Calculations on TiTa3N4 in Pm-3m with PBEsol+DMFT at 600 K yield a magnetic-ion PDOS normalized to the total DOS at the poorer DMFT gap edge (0 when the gap is absent or determined by a wide band) of 0.00 %.
Calculations on Zn₂Mn₃Ge₅ in #63 with r2SCAN meta-GGA (remark: the magnetic order is undecided) yield a magnetic moment per atom of 0.67 μB per atom.
With r2SCAN meta-GGA, we obtain for YAlSiO5 in P21/c a volume of 12.4 Å³/atom.
Calculations on TaGaCoS₅ in #1 with r²SCAN+rVV10 yield a magnetic moment per atom of 0.00 μB per atom.
With r2SCAN meta-GGA, we obtain for Tc3MnC in Pm-3m an E_f of 0.07 eV atom⁻¹.
Calculations on spinel Co₃S₄ with r2SCAN meta-GGA yield a magnetic moment per atom of 0.00 μB per atom.
Calculations on ZrSrSi in #129 with r2SCAN meta-GGA yield an E_f of -0.40 eV atom⁻¹.
With r²SCAN+U+rVV10, we obtain for V₂ScO₆ in #8 (remark: the magnetic order is undecided) a maximum local magnetic moment of 0.69 μ_B, a spontaneous magnetization of 0.10 T and an energy of the lowest non-ferromagnetic order relative to the ferromagnetic state of 0.0 meV per magnetic atom.
With r2SCAN meta-GGA, we obtain for Ir₂Ba₃O₉ in #194 a bulk modulus B_0 of 82 GPa.
With r2SCAN meta-GGA, we obtain for the (114) surface of Sn4Ge in Imma a WF of 4.34 eV.
With r2SCAN meta-GGA, we obtain for CrGa in R-3m a maximum local magnetic moment of 2.98 μ_B, a spontaneous magnetization of 0.03 T and an abs(P(E_F)) of 45 %.
With r2SCAN meta-GGA, we obtain for Al₃Mn₄Ta₂C₃ in #63 a magnetic moment per atom of 0.00 μB per atom.
With r2SCAN meta-GGA, we obtain for a (2 1 1)-oriented surface of Ru₂MnTi in #225 a WF of 4.07 eV.
With r2SCAN meta-GGA, we obtain for Tc₂Y₂O₇ in #227 an energy gain ΔE of the lowest spin order identified, collinear or noncollinear, vs. the candidate's own order of 0.0 meV per magnetic atom, a stabilisation energy of non-collinear magnetic order at fixed crystal structure of 0.0 meV per magnetic atom, a noncollinear (NCL) energy gain ΔE vs. the lowest collinear (CL) state of 0.0 meV per magnetic atom, a noncoplanar energy gain ΔE vs. the lowest collinear or coplanar spin arrangement of 0.0 meV per magnetic atom, an E_FM − E_min (minimum over collinear and non-collinear orders) of 49 meV per magnetic atom and a net magnetization μ₀M with unconstrained spin directions of 0.00 T.
Calculations on HgCuO₂ in #14 with r²SCAN+U yield an E_f of -0.60 eV atom⁻¹.
With r2SCAN meta-GGA, we obtain for WSr₂O₄S in #57 a magnetic moment per atom of 0.00 μB per atom.